HfTi3Si3Ge (space group Pm), +1.6% biaxial strain in the (010) plane / DFT (PBE) / density of states within about 0.2 eV of the Fermi level: 0.319 states/eV per atom
ZrRuN<sub>2</sub> (space group P3m1, No. 156), at a pressure of 10 GPa / rSCAN / density of states within about 0.2 eV of the Fermi level: 0.390 states/eV per atom
ReSSe (space group P-3m1, No. 164) / PBE+rVV10L / density of states within about 0.2 eV of the Fermi level: 0.688 states/eV per atom
Mg<sub>3</sub>CuO<sub>4</sub> (space group Pm-3m, No. 221) / DFT (PBEsol) / density of states within about 0.2 eV of the Fermi level: 0.165 states/eV per atom / shear modulus (Hill average): 106.7 GPa / Young's modulus (Hill average): 265.0 GPa / elastic constant C11: 291.1 GPa / elastic constant C12: 111.0 GPa / elastic constant C44: 119.5 GPa
MoHfP2 (space group P-3m1), +2.4% uniaxial strain along [11-20] / DFT (PBE) / density of states within about 0.2 eV of the Fermi level: 0.435 states/eV per atom / energy relative to the unstrained cell: 4.984 meV/atom / uniaxial stress, positive in tension: 4.145 GPa
TaNi<sub>3</sub>GeSi<sub>3</sub> (space group Pm, No. 6), (001) biaxial strain, ε = +0.75% / DFT (PBEsol) / density of states within about 0.2 eV of the Fermi level: 0.426 states/eV per atom / energy relative to the unstrained cell: 0.943 meV/atom / mean in-plane stress, positive in tension: 1.610 GPa
ordered NiGe<sub>0.25</sub>Si<sub>0.75</sub> (space group R3, No. 146), (0001) biaxial strain, ε = +1.2% / DFT (LDA) / density of states within about 0.2 eV of the Fermi level: 0.363 states/eV per atom
MoGeSi (space group I4mm, No. 107), uniaxially strained by +4.5% along [110], zero transverse strain / DFT (PBEsol) (remark: doubtful) / density of states within about 0.2 eV of the Fermi level: 0.140 states/eV per atom
TaW<sub>7</sub> (space group P2/m, No. 10) / revTPSS / density of states within about 0.2 eV of the Fermi level: 0.395 states/eV per atom
CoMnAs2 (space group Pmn21) / DFT (PBEsol) / density of states within about 0.2 eV of the Fermi level: 0.857 states/eV per atom / spin polarisation near the Fermi level: -63.04 % / largest spin moment on one atom: 1.515 μB
Hf<sub>2</sub>MoN<sub>3</sub> (space group Immm, No. 71) / DFT (PBEsol) / density of states within about 0.2 eV of the Fermi level: 0.370 states/eV per atom
TaMoC<sub>2</sub> (space group R-3m, No. 166) / DFT (PBE) / density of states within about 0.2 eV of the Fermi level: 0.442 states/eV per atom / mean Fermi velocity: 5.791 10⁵ m/s
WMoCo<sub>3</sub>Ru<sub>3</sub> (space group P-6m2, No. 187), at a pressure of 5 GPa / LAK / density of states within about 0.2 eV of the Fermi level: 0.602 states/eV per atom
α-Al / DFT (PBEsol) / density of states within about 0.2 eV of the Fermi level: 0.408 states/eV per atom / mean Fermi velocity: 14.43 10⁵ m/s / shear modulus (Hill average): 33.81 GPa / Young's modulus (Hill average): 89.31 GPa / elastic constant C11: 121.0 GPa / elastic constant C12: 63.97 GPa [lab value: shear modulus 27 GPa (fcc), Young's modulus 72 GPa (pure, soft), C11 106.8 GPa (fcc, single crystal), C12 61 GPa (fcc, single crystal)]
PbGe<sub>2</sub>C (space group P-6m2, No. 187) / DFT (PBE) / density of states within about 0.2 eV of the Fermi level: 0.141 states/eV per atom
SbVSe<sub>4</sub> (space group P-6m2, No. 187), (0001) biaxial strain, ε = +2% / rSCAN / density of states within about 0.2 eV of the Fermi level: 0.442 states/eV per atom / spin polarisation near the Fermi level: 19.44 % / largest spin moment on one atom: 1.259 μB